Q: What does r²SCAN give for FeCo₂Pd₆ (C2/m, no. 12) (remark: metallic, and in good metals electrons carry most of the heat)?
A: The B/G is 2.90, the longitudinal sound velocity is 4.89 km/s, the transverse acoustic velocity is 2.38 km/s, the Debye velocity is 2.67 km/s, the Θ_D is 330 K and the minimum lattice thermal conductivity is 0.93 W/(m·K).

Q: What does r²SCAN give for Y₂Sc₂Sn₂C (I4/mmm, no. 139) (remark: metallic, and in good metals electrons carry most of the heat)?
A: The B/G is 1.44, the longitudinal sound velocity is 5.40 km/s, the transverse acoustic velocity is 3.25 km/s, the Debye velocity is 3.59 km/s, the Θ_D is 376 K and the minimum lattice thermal conductivity is 0.82 W/(m·K).